crystal, symmetry, system, theory, remark, result
InGaSeTe, -, sheet, revPBE, -, calculated Eg 0.50 eV
MgVAsP, No. 164, 4 + 4 superlattice, PBE, -, crystallographic density Dx 4.386 g/cm^3; mean distance to the closest neighbouring atom 2.531 Å; length of lattice vector a 3.472 Å; cell parameter along the c axis 26.29 Å; mean nearest-neighbour (NN) distance of arsenic for a coordination number of 7 2.707 Å; mean nearest-neighbour (NN) distance of phosphorus for a coordination number of 7 2.581 Å
PdPtGeSi, Pm, 1 + 1 superlattice, LDA, -, density of states N(E) averaged over approximately EF ± 0.4 eV 0.266 states/eV per atom
MgCdZn2S4, P3m1, 1 + 1 superlattice, HSE06, -, calculated Eg 2.92 eV
ordered Mg0.25Zn0.25Cd0.5O, No. 115, 1 + 1 superlattice, PBE, doubtful: it includes the strain energy of another functional's geometry, E_form -1.48 eV atom⁻¹
titanium telluride TiTe2, -, two-dimensional crystal, rSCAN, doubtful: it includes the strain energy of another functional's geometry, E_form -0.79 eV atom⁻¹
ordered CdS0.5Te0.25Se0.25, No. 121, -, PET-OMAD-S (machine-learned potential), -, atomic volume 27.7 Å3/atom
calcium iron oxide CaFeO2, No. 123, -, PBE, -, calculated Eg 0.00 eV
MnS2, -, "sheet, two layers, turned 180°, S over Mn", PBE+D3(BJ), -, work function 5.71 eV
Ge2Sb2S5, -, two-dimensional crystal, rev-vdW-DF2, -, E_form -0.33 eV atom⁻¹
manganese iron tungsten silicide MnFeW2Si4, No. 25, 1 + 1 superlattice, PBEsol, -, mean nearest-neighbour (NN) distance of iron for a coordination number of 7 2.484 Å
ordered Hf0.5Zr0.5O2, No. 51, 2 + 2 superlattice, PBEsol, -, me* 0.66 m₀